## aqueous-phase reaction between H₃PO₄ and SiH₃(NHSiH₃) forming SiH₃(NH₂) and P(O)(OH)₂(OSiH₃), undissociated molecules at 1 mol/L in pure water, no explicit solvent
LC-ωPBE-D3(BJ)/SMD//B3LYP-D4 results
remark: checked against only a few measurements
ΔG of reaction (25 °C): -25.8 kJ/mol

## the aqueous reaction NH3 + Si(OH)(OSiH3)3 → Si(NH2)(OSiH3)3 + H2O, undissociated molecules at 1 mol/L in pure water, no explicit solvent
ωB97M-V/C-PCM//B3LYP-D4 results
remark: checked against only a few measurements
ΔG of reaction (25 °C): 50.6 kJ/mol